{"compound": "Nb1 S5 Ta1", "space_group": "Cmcm", "method": "vdW-DF-cx", "V/N [Å3/atom]": 34}
{"compound": "Mo2 Ru3", "space_group": "P3̄m1", "method": "DFT-r2SCAN", "a-axis lattice constant [Å]": 2.730, "c-axis lattice parameter [Å]": 22.47, "ρ_calc [g/cm3]": 11.34, "mean nearest-neighbor separation [Å]": 2.672}